Calculated properties

Calculations on hexagonal Y$_3$PdIn$_2$Al$_3$ (P-62m) with r2SCAN meta-GGA (remark: metallic, and in good metals electrons carry most of the heat) yield an electron thermal conductivity k$_e$ at 300 K (WF law) of 24 W/(m K), a ratio of bulk to shear moduli (K/G) of 1.44, a longitudinal wave velocity of 5.29 km s⁻¹, a v$_t$ of 3.18 km s⁻¹, a mean acoustic wave velocity of 3.51 km s⁻¹, a θ$_D$ of 374 K and a minimum lattice thermal conductivity κ$_{min}$ of 0.83 W/(m K). Calculations on hexagonal Y$_2$RhSi$_3$ (P6$_3$/mmc) with r2SCAN meta-GGA (remark: metallic, and in good metals electrons carry most of the heat) yield an electron thermal conductivity k$_e$ at 300 K (WF law) of 21 W/(m K), a ratio of bulk to shear moduli (K/G) of 1.48, a longitudinal wave velocity of 6.33 km s⁻¹, a v$_t$ of 3.77 km s⁻¹, a mean acoustic wave velocity of 4.18 km s⁻¹, a θ$_D$ of 466 K and a minimum lattice thermal conductivity κ$_{min}$ of 1.1 W/(m K). With r2SCAN meta-GGA, we obtain for La2YO3 (P-3m1) (remark: metallic, and in good metals electrons carry most of the heat) an electron thermal conductivity k$_e$ at 300 K (WF law) of 15 W/(m K), a ratio of bulk to shear moduli (K/G) of 1.88, a longitudinal wave velocity of 5.66 km s⁻¹, a v$_t$ of 3.16 km s⁻¹, a mean acoustic wave velocity of 3.51 km s⁻¹, a θ$_D$ of 415 K and a minimum lattice thermal conductivity κ$_{min}$ of 1.1 W/(m K). Calculations on hexagonal MoIr$_3$ (P6$_3$/mmc) with r2SCAN meta-GGA (remark: metallic, and in good metals electrons carry most of the heat) yield an electron thermal conductivity k$_e$ at 300 K (WF law) of 50 W/(m K), a ratio of bulk to shear moduli (K/G) of 1.81, a longitudinal wave velocity of 5.73 km s⁻¹, a v$_t$ of 3.23 km s⁻¹, a mean acoustic wave velocity of 3.60 km s⁻¹, a θ$_D$ of 440 K and a minimum lattice thermal conductivity κ$_{min}$ of 1.1 W/(m K).